Calculated properties

When the CO₂ adsorption complex on clean Al(111) (associative (non-dissociative) adsorption at 0.91 nm⁻²) is calculated with vdW-DF2 (remark: the same calculation in r2SCAN+rVV10 missed its lab check; the slab relaxes otherwise than in r2SCAN+rVV10; at best metastable, as a reacted form is lower in r2SCAN+rVV10), the E_ads (negative for stable adsorption) is -0.73 eV.
We ran DFT-r2SCAN on a gold substitutional on molybdenum in Mo₃Al (space group Pm3̄n) (remark: not checked against measurements) and found that its solution energy of Au relative to bulk Au and bulk Mo is 1.83 eV.
When the gas-phase abstraction Rh(MeCp)(chd) + Cl → Rh(cyclo[CH2CHCHCHCHCH])(MeCp) + HCl (chd: 1,3-cyclohexadiene) is calculated with ωB97X-D3(BJ), the ΔS‡(298 K, 1 bar) relative to separated reactants on the doublet surface is -126.4 J/(mol K) and the ZPE contribution to ΔH‡ relative to the separated reactants on the doublet surface is -14.4 kJ/mol.
We ran DFT-r2SCAN on an interstitial Fe in organosilicate glass (SiCOH) with a methyl-to-Si ratio of 1 (charge state -1, averaged over the lowest-energy site in each cell) (remark: this method missed its lab check; the glass is a bond-switching model) and found that its separation of the iron atom from its closest neighbor is 1.63 Å.
When N on Si's site with added H near the interface of SiO2 on Si(001) (model 2) (3.1 Å into the Si from interface 1) is calculated with HISS (remark: one site in one model; not checked against measurements), the E_b(H) at constant q = 0 (vs. free H atom, E_b > 0 means bound) is 3.19 eV, the E_b vs. free H atom (E_F = E_V of Si, positive if bound) is 2.90 eV, the hydrogen binding energy referenced to the free atom for a Fermi level in the middle of the silicon band gap (positive when bound) is 3.19 eV and the binding energy referenced to a single H atom in vacuum (n-type limit with E_F at the Si CBM, positive for exothermic binding) is 3.01 eV.
When La on Hf's site next to Zr on Hf's site in monoclinic HfO2 (space group P21/c) (charge +1, spin 1, about C1 symmetry, nucleus: Hf with 7 O at 2.02 to 2.45 Å, 5.06 Å from the atom with the most spin) is calculated with DFT-HSE06, the atomic spin population (Voronoi partitioning) is -0.014 electrons, the PAW-sphere s spin population of the atom is -0.001 electrons, the atomic p spin population ρ_p (PAW sphere) is -0.001 electrons and the d-orbital spin population in the atom's PAW sphere is -0.013 electrons.
When the reaction of InClI₂ with HI to form InI₃ and HCl in the gas phase is calculated with transition-state theory with Eckart tunneling on PW6B95-D3(BJ)//ωB97X-D3(BJ) (remark: the same calculation in ωB97M-V missed its lab check on rates; overstated, as the saddle lies below the reactants), the base-10 logarithm of the limiting high-pressure rate constant k_∞ in cm³ molecule⁻¹ s⁻¹ at 100 °C is -12.1, the base-10 logarithm of the limiting high-pressure rate constant k_∞ in cm³ molecule⁻¹ s⁻¹ at 200 °C is -12.4, the base-10 logarithm of the limiting high-pressure rate constant k_∞ in cm³ molecule⁻¹ s⁻¹ at 300 °C is -12.6 and the base-10 logarithm of the limiting high-pressure rate constant k_∞ in cm³ molecule⁻¹ s⁻¹ at 400 °C is -12.7.
When an O atom (bonded to 2 Ga and 1 Zn; 3.50 Å from the defect) at interstitial H (charge +1; as a hydroxyl; nearest metals Ga at 2.3 Å, In at 2.8 Å, Ga at 3.0 Å, Zn at 3.1 Å and Ga at 3.2 Å) in amorphous In-Ga-Zn-O (In:Ga:Zn = 1:4:1) is calculated with LAK on r2SCAN geometries (remark: such values missed their lab check; a learned potential made the glass; includes a lasting rearrangement of the glass), the ¹⁷O quadrupole coupling C_Q (eQV_zz/h) is 5.84 MHz.
We ran DFT-r2SCAN on interstitial fluorine at the basal 90° Shockley partial with an carbon core in SiC (carborundum) (space group P6₃mc) (4H polytype, Burgers vector 1/3⟨1-100⟩, line along ⟨11-20⟩, glide plane (0001), core structure: glide set, with the double-period reconstruction, one defect per 12.3 Å of line) (remark: not checked against measurements) and found that its charge transition level ε(+1/0) at the dislocation core, relative to the bulk VBM is 0.65 eV, its charge transition level ε(0/-1) at the dislocation core, relative to the bulk VBM is 1.56 eV and its (+1/-1) transition level above the bulk valence band maximum for the defect in bulk material is 0.52 eV.
We ran rev-vdW-DF2 on r2SCAN+rVV10 geometries on the reaction Si-O + CH3OH → Si-OCH3 + H-O of one molecule with one Si-O bond in Si₃₆O₇₅H₆ model of amorphous SiO₂ with a 1:6 OH-to-Si ratio (site selected for a low-lying product state, Si–O distance 1.61 Å, first shell of 4 O for the attacked Si and 2 Si for the leaving O, Si–O–Si = 141°) (remark: not checked against measurements; the glass is a bond-switching model) and found that its energy of the pre-reaction complex relative to the gas-phase molecule and the bare glass is -0.28 eV.
We ran DFT-PBEsol on the band of the bend of OH bonded to Ga and In (the higher in wavenumber of 2 such; one mode per cell) at the reacting site before the step O-H* + Si2Cl6 → O-Si(SiCl3)Cl2* + HCl (SiCl3 = trichlorosilyl) on amorphous InGaZnO₄ surface model (OH coverage = 6.9 nm⁻²) (1.2 nm² surface cell) (remark: not checked against measurements; one small patch, and a learned potential made the glass; rough, from few k-points) and found that its infrared intensity per cell, sum of the two in-plane polarizations is 130 km/mol.
We ran r2SCAN+rVV10//rev-vdW-DF2 on dissociation of adsorbed SiH₂Cl₂ into SiH₂Cl* and Cl* on Ni-terminated δ-Ni₂Si(100) (lattice parameters b < a < c) bearing 13.4 Si atoms per nm² (supercell area of 1.05 nm²) (remark: the same calculation in rev-vdW-DF2 missed its lab check on clean surfaces' barriers; the surface itself rearranges) and found that its E_TS − E_IS, with the adsorbed reactant as initial state is 0.34 eV, its activation barrier for the back reaction starting from separately adsorbed products is 2.20 eV and its E_a,app (from the gas-phase reactant) is -0.10 eV.
We ran rev-vdW-DF2 on N adatom on Mo(110) precovered with 2.9 (CH₃)₃CN per nm² (supercell area of 1.75 nm²) and found that its d(N_ads–Mo_surf), shortest is 1.96 Å.
When the aqueous cleavage of the Si-O bond of Si(C(CH3)3)(CH3)2-OSiH3 (a cluster model of a silylated oxide or low-k film) by water (pure water, 3 explicit water molecules added, direct reaction, no adduct formed) is calculated with r2SCAN-D4/SMD//B3LYP-D4 (remark: this method missed its lab check; the change with temperature is unreliable), the base-10 logarithm of the per-bond Eyring rate (s⁻¹) in neat water at 80 °C is -10.9 and the base-10 logarithm of the per-bond Eyring rate (s⁻¹) in neat water at 160 °C is -8.1.
We ran DFT-r2SCAN on O at the Σ9 symmetric tilt GB in bcc W with boundary plane (114) and tilt axis [11̄0] (interstitial, 2.35 solute atoms/nm²) and found that its shortest O–W interatomic distance is 2.08 Å, its Bader charge of the O solute is -1.28 e and its Δδ_n (normal expansion, relative to clean GB) is 0.12 Å.
We ran PBEsol on HSE06 geometries on the complex formed by a gallium substitutional on hafnium and an aluminum substitutional on zirconium in HfZrO₄ (hafnium zirconate) (space group Pc) (polar orthorhombic phase, Hf and Zr in alternate (001) planes, charge -1, spin 1/2, about C1 symmetry, nucleus: O with 2 Zr at 2.01 to 2.24 Å and 1 Hf at 2.13 Å, 2.63 Å from the atom with the most spin) (remark: this charge is never the stable one) and found that its Fermi contact hyperfine coupling a_iso of ¹⁷O is -8.73 MHz, its ¹⁷O dipolar hyperfine coupling T (A∥ = a_iso + 2T) is -15.5 MHz, its nuclear quadrupole coupling constant of ¹⁷O is 1.66 MHz and its atomic spin population (Voronoi partitioning) is 0.097 electrons.
When the band of the O-H stretch of OH bonded to Si (one mode per cell) at the reacting site before the step O-SiMe3* + GaMe3 → O-GaMe2* + SiMe4 (earlier: SiMe3(NMe2) binds at O-H and loses NMe2 as HNMe2) on α-cristobalite SiO2(101) with 4.9 single silanols per nm² (1.6 nm² cell) is calculated with rev-vdW-DF2 (remark: not checked against measurements), the out-of-plane IR intensity per cell is 29 km/mol.
When an O vacancy near the interface of GeO2 on Ge(001) (model 2) (1.5 Å into the Ge from interface 1, total charge 0, reaction: Ge-Ge + H2 → Ge-H + H-Ge) is calculated with HISS (remark: one path at one site in one model; the products have a lower arrangement; not checked against measurements), the reverse barrier is 1.51 eV and the energy of reaction (final minus initial state) is 1.23 eV.
We ran PBEsol on HSE06 geometries on a vanadium substitutional on aluminum in α-aluminum(III) oxide (charge -1, spin 3/2, about C3 symmetry, nucleus: O with 3 Al at 1.80 to 1.92 Å and 1 V at 2.03 Å, 2.03 Å from the atom with the most spin, mean of 3 alike) and found that its Fermi contact hyperfine coupling a_iso of ¹⁷O is 2.48 MHz, its ¹⁷O dipolar hyperfine coupling T (A∥ = a_iso + 2T) is 1.06 MHz, its nuclear quadrupole coupling constant of ¹⁷O is 1.98 MHz and its atomic spin population (Voronoi partitioning) is 0.064 electrons.
When an In atom (bonded to 5 O; 3.57 Å from the defect) at an O vacancy (charge +2; the missing O was bonded to 2 In and 1 Zn; nearest metals In at 2.4 Å, Zn at 2.5 Å, In at 2.6 Å, In at 3.3 Å and In at 3.6 Å) in amorphous In-Ga-Zn-O (In:Ga:Zn = 10:1:1) is calculated with HSE06 on r2SCAN geometries (remark: such values missed their lab check, which had only other elements; a learned potential made the glass; the structure isn't a minimum in HSE06; includes a lasting rearrangement of the glass), the ¹¹⁵In nuclear quadrupole coupling constant (C_Q) is -261 MHz.
When an unsupported thin film of zincblende GaN (F-43m) cut parallel to (110), 10 cation layers thick (indexed using lattice parameters 4.5, 4.5 and 4.5 Å, 2×2 simulation cell, 3 HF per 57 Å² added to each of the two surfaces) is calculated with one-shot HSE06 on r2SCAN+rVV10 orbitals and geometries (remark: not checked against measurements; sensitive to the arrangement of H), the change in ionization potential relative to the bare film (from the bulk VBM, averaged over both surfaces) is 1.31 eV.
When gaseous CrO2(NEtMe)2 (name: bis(ethylmethylamido)dioxochromium) is calculated with binary-encounter-Bethe (BEB) theory on Hartree-Fock orbitals with an ωB97M-V threshold (remark: not checked against measurements; its ionization threshold is unsure), the total EI cross section (8 eV) is 0.0520 Å², the total EI cross section (10 eV) is 0.432 Å², the total EI cross section (12 eV) is 0.858 Å², the total EI cross section (15 eV) is 2.19 Å², the total EI cross section (20 eV) is 6.94 Å² and the total EI cross section (30 eV) is 14.9 Å².
When interstitial vanadium (V, which isn't a vacancy) in diamond-cubic Ge (space group Fd-3m) (at the measured lattice, charge +1, spin 2, about Td symmetry, nucleus: V with 10 Ge at 2.57 to 2.87 Å, part of the defect and with the most spin) is calculated with DFT-HSE06 (remark: a mean over unlike nuclei or directions), the atomic spin population (Voronoi partitioning) is 3.092 electrons, the PAW-sphere s spin population of the atom is 0.024 electrons, the atomic p spin population ρ_p (PAW sphere) is 0.025 electrons and the d-orbital spin population in the atom's PAW sphere is 2.768 electrons.
When a carbon substitutional on sulfur in stibnite (diantimony trisulfide) (4c site, 3 antimony neighbours, average distance 2.72 Å, chemical potentials fixed at the pure-element values) is calculated with DFT-HSE06 (remark: an unsure finite-size correction; not checked against measurements), the formation energy at the VBM for charge state +6 is -0.67 eV.